First-principles data

Within GGA-PBEsol, monoclinic SrYAuSe3 (strontium yttrium gold selenide) in P21/m, no. 11 is found to have a volume of 25.0 Å^3/atom.

Within HSE06 hybrid DFT, monoclinic ordered Ag2HgSi0.5Ge0.5STe3 in Cm, no. 8 is found to have a volume of 30.0 Å^3/atom.